HgLi<sub>2</sub>OBr<sub>2</sub> (Cmc2<sub>1</sub>)
functional: r²SCAN+rVV10
largest coupling of a longitudinal thickness vibration: 9.7 %
largest longitudinal piezoelectric strain coefficient: 15.8 pC/N
largest longitudinal piezoelectric stress coefficient: 0.73 C/m²
largest transverse coefficient e31,f of a clamped film: 0.39 C/m²
largest longitudinal piezoelectric voltage coefficient: 161.7 mV m/N
largest harvesting figure e31,f²/ε: 1.6 GPa

LaZrTaO6 (P321)
functional: DFT-r2SCAN
largest coupling of a longitudinal thickness vibration: 0.3 %
largest longitudinal piezoelectric stress coefficient: 0.36 C/m²
largest transverse coefficient e31,f of a clamped film: 1.03 C/m²
hydrostatic piezoelectric coefficient: 0.0 pC/N

Na<sub>5</sub>HP<sub>2</sub>O<sub>8</sub> (Pmn2<sub>1</sub>)
functional: DFT-r2SCAN
largest coupling of a longitudinal thickness vibration: 43.7 %
largest longitudinal piezoelectric strain coefficient: 53.3 pC/N
largest longitudinal piezoelectric stress coefficient: 1.17 C/m²
largest transverse coefficient e31,f of a clamped film: 0.96 C/m²
largest longitudinal piezoelectric voltage coefficient: 476.2 mV m/N
largest harvesting figure e31,f²/ε: 11.9 GPa

Li2CdGeO4 (I-42m)
functional: DFT-r2SCAN
largest coupling of a longitudinal thickness vibration: 6.1 %
largest longitudinal piezoelectric strain coefficient: 7.4 pC/N
largest longitudinal piezoelectric stress coefficient: 0.86 C/m²
largest transverse coefficient e31,f of a clamped film: 1.01 C/m²
largest longitudinal piezoelectric voltage coefficient: 95.6 mV m/N
largest harvesting figure e31,f²/ε: 14.7 GPa

Ba<sub>5</sub>O<sub>6</sub> (Cm)
functional: DFT-r2SCAN
largest coupling of a longitudinal thickness vibration: 27.7 %
largest longitudinal piezoelectric strain coefficient: 55.3 pC/N
largest longitudinal piezoelectric stress coefficient: 3.01 C/m²
largest transverse coefficient e31,f of a clamped film: 1.87 C/m²
largest longitudinal piezoelectric voltage coefficient: 112.8 mV m/N
largest harvesting figure e31,f²/ε: 7.9 GPa

cubic Na3PSe4 (I-43m)
functional: r²SCAN+rVV10
largest coupling of a longitudinal thickness vibration: 23.6 %
largest longitudinal piezoelectric stress coefficient: 0.96 C/m²
largest transverse coefficient e31,f of a clamped film: 1.43 C/m²
largest harvesting figure e31,f²/ε: 14.8 GPa
hydrostatic piezoelectric coefficient: 0.0 pC/N
largest coupling of a shear thickness vibration: 61.1 %